{"formula": "Cr2IrO8Sb", "sg": "No. 65", "case": "+1.5% uniaxial strain parallel to [001]", "xc": "CHGNet 0.3.0 (machine-learned potential)", "strain energy per atom [meV atom⁻¹]": 1.803, "uniaxial stress (tension positive) [GPa]": 3.561}
{"formula": "RbSmO2", "sg": "R-3m", "case": "+1.5% uniaxial strain along [0001]", "xc": "MACE-MPA-0 (machine-learned potential)", "strain energy per atom [meV atom⁻¹]": 1.404, "uniaxial stress (tension positive) [GPa]": 1.603}
{"formula": "Cu4MoPt5", "sg": "No. 123", "case": "biaxially strained by -2% in the (001) plane", "xc": "EAM (force field)", "strain energy per atom [meV atom⁻¹]": 4.519, "average in-plane stress (tensile positive) [GPa]": -2.828}
{"formula": "Br4GeLa4Si", "sg": "No. 10", "case": "strained +3.6% in shear between [100] and [010]", "xc": "rev-vdW-DF2", "strain energy per atom [meV atom⁻¹]": 3.049, "shearing stress (τ) [GPa]": 0.822}
{"formula": "La3Mg4Lu", "sg": "P4/mmm", "case": "+1.5% biaxial strain in the (001) plane", "xc": "MACE-MPA-0 (machine-learned potential)", "strain energy per atom [meV atom⁻¹]": 1.954, "average in-plane stress (tensile positive) [GPa]": 0.718}
{"formula": "Cd2Mg6S5Te3", "sg": "No. 156", "case": "biaxially strained by +0.5% in the (0001) plane", "xc": "SevenNet-0 (machine-learned potential)", "strain energy per atom [meV atom⁻¹]": 0.329, "average in-plane stress (tensile positive) [GPa]": 0.381}
{"formula": "BaNiO6SbSr", "sg": "No. 216", "case": "biaxially strained by -1% in the (001) plane", "xc": "PET-MAD-S 1.6 (machine-learned potential)", "strain energy per atom [meV atom⁻¹]": 1.720, "average in-plane stress (tensile positive) [GPa]": -2.197}
{"formula": "BaF4Mg", "sg": "No. 63", "case": "+3% uniaxial strain parallel to [010]", "xc": "MACE-MPA-0 (machine-learned potential)", "strain energy per atom [meV atom⁻¹]": 2.191, "uniaxial stress (tension positive) [GPa]": 1.521}